First-principles data

Crystal; Symmetry; Functional; Remark; Mixing enthalpy with respect to I4/mmm Ta₃Ni₂ and I4/mmm Ta₃Pt₂ [meV/atom]
Ta6Ni3Pt; Amm2; OFR2; doubtful: it includes the strain energy of another functional's geometry; 0.954